{"formula": "monoclinic intermetallic IrCu", "sg": "C2/m, no. 12", "case": "(100) surface plane, 4.3 Å thin film", "xc": "MS-B86bl", "remark": "doubtful: it includes the strain energy of another functional's geometry", "surface energy [J/m2]": 1.93}
{"formula": "hexagonal lead telluride PbTe", "sg": "P6₃/mmc, no. 194", "case": "(112̄0) surface plane, 13.5 Å thin film", "xc": "HISS", "calculated smallest direct gap [eV]": 1.247, "experiment": "bulk PbTe (rocksalt, Fm-3m): smallest direct gap = 0.32 eV (300 K)"}
{"formula": "hexagonal Hf₃PdNiCuAl₃", "sg": "P6̄, no. 174", "xc": "PET-OMat-S (machine-learned potential)", "elastic constant C44 [GPa]": 83.69, "highest zone-centre vibration of the computed cell [cm⁻¹]": 333.4, "Poisson's ratio (Hill average)": 0.310, "longitudinal speed of sound in a polycrystal [km/s]": 4.636, "transverse speed of sound in a polycrystal [km/s]": 2.432, "elastic Debye temperature [K]": 317.9}
{"formula": "MnFeSn4", "sg": "I422", "xc": "PBEsol+DMFT", "largest lasting moment of a d shell in the paramagnet [μB]": 2.830, "largest instantaneous moment of a d shell [μB]": 3.152}
{"formula": "rhombohedral zirconium vanadium carbide ZrV₃C₄", "sg": "R3̄m, no. 166", "case": "(112̄0) surface plane, 7.5 Å thin film", "xc": "HSE12s", "density of states within about 0.2 eV of the Fermi level [states/eV per atom]": 0.334}
{"formula": "tetragonal rhodium nickel germanide Rh₄Ni₃Ge", "sg": "I4/mmm, no. 139", "case": "(100) surface plane, 3.8 Å thin film", "xc": "vdW-DF-C09", "density of states within about 0.2 eV of the Fermi level [states/eV per atom]": 1.561, "spin polarisation near the Fermi level [%]": -40.57, "largest spin moment on one atom [μB]": 0.827}
{"formula": "CoNi", "sg": "C2/m", "case": "(001) surface, 11.3 Å film", "xc": "DFT (PBEsol)", "mean distance to the nearest neighbour [Å]": 2.410, "distance between the film's outermost nuclei [Å]": 9.626, "shortest distance between two atoms [Å]": 2.388}
{"formula": "tetragonal intermetallic Pd₈Cu", "sg": "I4/mmm, no. 139", "case": "(110) surface plane, 5.8 Å thin film", "xc": "HISS", "density of states within about 0.2 eV of the Fermi level [states/eV per atom]": 0.469}
{"formula": "tetragonal intermetallic Mn₄RhCo₃", "sg": "I4/mmm, no. 139", "case": "neutral Co vacancy (site 1 of 2), supercell of 32 atoms", "xc": "DFT (PBEsol)", "density of states within about 0.4 eV of the Fermi level [states/eV per atom]": 0.903, "spin polarisation near the Fermi level [%]": 57.89, "net spin moment of the cell [μB]": 64.38, "largest spin moment on one atom [μB]": 2.967}
{"formula": "hexagonal tungsten nitride WN₂", "sg": "P6₄22, no. 181", "case": "(101̄1) surface plane, 11.9 Å thin film", "xc": "DFT (r2SCAN)", "electron affinity [eV]": 4.82}
{"formula": "CsCl-type RuAl", "case": "Sc at the Ru position, 1 in every 16 substituted", "xc": "OFR2", "remark": "doubtful: it includes the strain energy of another functional's geometry", "substitution energy [eV]": 0.37}
{"formula": "orthorhombic intermetallic Pt₃Sn₂", "sg": "Cmcm, no. 63", "case": "Cd at the Sn position (7-fold site), 1 in every 12 substituted", "xc": "r²SCAN+SOC", "remark": "doubtful: it includes the strain energy of another functional's geometry", "substitution energy [eV]": 0.96}
{"formula": "trigonal MgPb₂S₂Se", "sg": "P3m1, no. 156", "case": "(112̄0) surface plane, 4.1 Å thin film", "xc": "HSE03", "electron affinity [eV]": 2.64}
{"formula": "triclinic hafnium zirconium vanadium nitride HfZr₃V₂N₆", "sg": "P1̄, no. 2", "case": "neutral N self-interstitial, supercell of 24 atoms", "xc": "hybrid DFT (HSE06)", "density of states within about 0.4 eV of the Fermi level [states/eV per atom]": 0.204}
{"formula": "MgCd4S5", "sg": "I-4m2", "case": "Se substituting for S (site 2 of 3), 1 in 15", "xc": "r²SCANh", "calculated widest gap near the Fermi level [eV]": 2.367, "calculated gap between filled and empty levels [eV]": 2.367}
{"formula": "tetragonal barium manganese carbide BaMn₂C₂", "sg": "I4/mmm, no. 139", "case": "(100) surface plane, 8.9 Å thin film", "xc": "DFT (r2SCAN)", "density of states within about 0.2 eV of the Fermi level [states/eV per atom]": 0.599, "spin polarisation near the Fermi level [%]": 11.39, "largest spin moment on one atom [μB]": 2.588}
{"formula": "BaIrGa2", "sg": "P63/mmc", "case": "neutral H interstitial, 32-atom cell", "xc": "DFT (r2SCAN)", "largest shift of a host atom [Å]": 0.282}
{"formula": "orthorhombic AlBP₂", "sg": "Pmn2₁, no. 31", "case": "(100) surface plane, 12.1 Å thin film", "xc": "hybrid DFT (HSE06)", "calculated band gap [eV]": 2.00}
{"formula": "cubic nickel copper telluride NiCuTe", "sg": "F4̄3m, no. 216", "case": "(110) surface plane, 10.2 Å thin film", "xc": "hybrid DFT (HSE06)", "remark": "doubtful: it includes the strain energy of another functional's geometry", "surface energy [J/m2]": 0.73}
{"formula": "LaY4Ag", "sg": "P4/mmm", "case": "(101) surface, 10.4 Å film", "xc": "hybrid DFT (HSE06)", "remark": "doubtful: it includes the strain energy of another functional's geometry", "surface energy [J/m2]": 1.03}
{"formula": "orthorhombic intermetallic Ta₃W₃Mo₂", "sg": "Immm, no. 71", "xc": "EAM (force field)", "bulk modulus [GPa]": 251}
{"formula": "Nb3MnSe6", "sg": "P6322", "case": "Ti substituting for Nb (site 2 of 2), 1 in 12", "xc": "DFT (r2SCAN)", "substitution energy [eV]": -0.33}
{"formula": "Zr3Sn", "sg": "Cmcm", "case": "(001) surface, 5.1 Å film", "xc": "hybrid DFT (HSE06)", "remark": "doubtful: it includes the strain energy of another functional's geometry", "surface energy [J/m2]": 1.62}
{"formula": "Ti6Sn2O", "sg": "Fm-3m", "case": "(111) surface, 14.3 Å film", "xc": "DFT-LDA", "density of states within about 0.2 eV of the Fermi level [states/eV per atom]": 1.289}